Task: estimate the r²SCAN with independent particles and HSE06's gap, where absorption reaches 1 per μm result for Ga2ZnSiAs4 in I-42m, #121 (gap: HSE06, wavelength: 589, thickness: 500).
Answer: photon energy at which absorption reaches 1 per μm 1.78 eV

Task: estimate the r²SCAN+rVV10 with independent particles and HSE06's gap, where absorption reaches 1 per μm result for β-GaS in P63/mmc (gap: HSE06, wavelength: 589, thickness: 500) (remark: by direct transitions alone, 0.51 eV above the indirect gap).
Answer: photon energy at which absorption reaches 1 per μm 2.91 eV

Q: What does r²SCAN with independent particles and HSE06's gap, where absorption reaches 1 per μm give for Ag2SeO4 in Fddd, #70 (gap: HSE06, wavelength: 589, thickness: 500) (remark: by direct transitions alone, 0.59 eV above the indirect gap)?
A: The photon energy at which absorption reaches 1 per μm is 2.78 eV.

Task: estimate the r²SCAN with independent particles and HSE06's gap, where absorption reaches 1 per μm result for Hf3GeO8 in I-42m, #121 (gap: HSE06, wavelength: 589, thickness: 500) (remark: by direct transitions alone, 0.21 eV above the indirect gap).
Answer: photon energy at which absorption reaches 1 per μm 6.59 eV

Q: What does r²SCAN with independent particles and HSE06's gap, where absorption reaches 1 per μm give for InO2H in Pmn21, #31 (gap: HSE06, wavelength: 589, thickness: 500)?
A: The photon energy at which absorption reaches 1 per μm is 3.68 eV.

Q: What does r²SCAN+U with independent particles and HSE06's gap, where absorption reaches 1 per μm give for NiCu2SiO5 in C2/m, #12 (gap: HSE06, wavelength: 589, thickness: 500) (remark: by direct transitions alone, 0.06 eV above the indirect gap)?
A: The photon energy at which absorption reaches 1 per μm is 3.60 eV.

Task: estimate the r²SCAN with independent particles and HSE06's gap, where absorption reaches 1 per μm result for LuRbO2 in R-3m, #166 (gap: HSE06, wavelength: 589, thickness: 500) (remark: by direct transitions alone, 0.13 eV above the indirect gap).
Answer: photon energy at which absorption reaches 1 per μm 5.16 eV

Q: What does r²SCAN with independent particles and HSE06's gap, where absorption reaches 1 per μm give for ZnMg2S3 in Cmc21, #36 (gap: HSE06, wavelength: 589, thickness: 500)?
A: The photon energy at which absorption reaches 1 per μm is 4.21 eV.

Q: What does r²SCAN+rVV10 with independent particles and HSE06's gap, where absorption reaches 1 per μm give for BaC2O2N2 in R-3c (gap: HSE06, wavelength: 589, thickness: 500) (remark: by direct transitions alone, 0.04 eV above the indirect gap)?
A: The photon energy at which absorption reaches 1 per μm is 6.05 eV.

Task: estimate the r²SCAN with independent particles and HSE06's gap, where absorption reaches 1 per μm result for CdCu2O4 in I41/a, #88 (gap: HSE06, wavelength: 589, thickness: 500) (remark: 0.32 eV above the gap).
Answer: photon energy at which absorption reaches 1 per μm 2.08 eV

Q: What does r²SCAN with independent particles and HSE06's gap, where absorption reaches 1 per μm give for ZrRb4Te4 in P42/nmc, #137 (gap: HSE06, wavelength: 589, thickness: 500)?
A: The photon energy at which absorption reaches 1 per μm is 3.14 eV.

Task: estimate the r²SCAN with independent particles and HSE06's gap, where absorption reaches 1 per μm result for AlInO3 in P63/mmc, #194 (gap: HSE06, wavelength: 589, thickness: 500) (remark: by direct transitions alone, 0.34 eV above the indirect gap).
Answer: photon energy at which absorption reaches 1 per μm 4.40 eV

Task: estimate the r²SCAN with independent particles and HSE06's gap, where absorption reaches 1 per μm result for Mg3NF3 in Pm-3m, #221 (gap: HSE06, wavelength: 589, thickness: 500).
Answer: photon energy at which absorption reaches 1 per μm 5.34 eV

Q: What does r²SCAN with independent particles and HSE06's gap, where absorption reaches 1 per μm give for BaGe2O5 in Cmce, #64 (gap: HSE06, wavelength: 589, thickness: 500)?
A: The photon energy at which absorption reaches 1 per μm is 4.21 eV.

Q: What does r²SCAN with independent particles and HSE06's gap, where absorption reaches 1 per μm give for SrIn2O4 in Pnma (gap: HSE06, wavelength: 589, thickness: 500) (remark: by direct transitions alone, 0.31 eV above the indirect gap)?
A: The photon energy at which absorption reaches 1 per μm is 3.78 eV.

Task: estimate the r²SCAN with independent particles and HSE06's gap, where absorption reaches 1 per μm result for Ag2GeO3 in P212121, #19 (gap: HSE06, wavelength: 589, thickness: 500).
Answer: photon energy at which absorption reaches 1 per μm 1.34 eV

Q: What does r²SCAN+U+rVV10 with independent particles and HSE06's gap, where absorption reaches 1 per μm give for Mo7CrBr16Cl8 in Cm, #8 (gap: HSE06, wavelength: 589, thickness: 500) (remark: by direct transitions alone, 0.18 eV above the indirect gap)?
A: The photon energy at which absorption reaches 1 per μm is 2.52 eV.